Ag2CuTaTe4 (P-42m), temperature: 300, mass of: Ag, mass: 300.0 by Boltzmann equation in r²SCAN+rVV10, with Ag's mass set to 300 -> r2SCAN Boltzmann-transport lattice thermal conductivity κ_lat at room temperature, averaged over x, y and z, with the mass of one element artificially changed 2.31 W/m·K, largest principal value of the r2SCAN BTE lattice thermal conductivity tensor at room temperature with the mass of one element artificially altered 2.47 W/m·K, lattice thermal conductivity along the least conductive direction at room temperature (BTE, r2SCAN, one element's atomic mass modified) 2.23 W/m·K, lattice thermal conductivity anisotropy κ_max/κ_min at room temperature with one element's mass changed (BTE, r2SCAN) 1.11, isotopically pure average lattice thermal conductivity at room temperature (r2SCAN, BTE, one element's mass changed) 2.32 W/m·K, average phonon linewidth-to-frequency ratio at room temperature from the r2SCAN Boltzmann transport equation with the mass of one element modified 2.09 %